Calculated properties

PBEsol on HSE06 geometries predicts that the V_C-V_Si complex in 3C-silicon carbide (3C polytype, charge +1, spin 3/2, about C3v symmetry, nucleus: Si with 4 C at 1.84 to 1.89 Å, 1.84 Å from the atom with the most spin, mean of 6 alike) (remark: a state with opposed spins is lower; not HSE06's ground state) has a local spin population from Voronoi analysis of 0.016 electrons.

HSE06 hybrid DFT predicts that the Si_Hf-H_i complex in baddeleyite-type hafnium oxide (lowest-energy structure taken separately for each charge) (remark: not checked against measurements) has a lowest principal value of the defect elastic dipole, q = -1, Fermi energy at the valence-band maximum (expansion positive) of 6.1 eV, a second-largest principal value of the elastic dipole tensor Pij at q = -1 with the Fermi level at the valence band edge (positive sign for expansion) of 9.9 eV and a most positive principal value of the elastic dipole tensor for charge state -1, Fermi level pinned at the VBM (positive for an expansive defect) of 14.6 eV.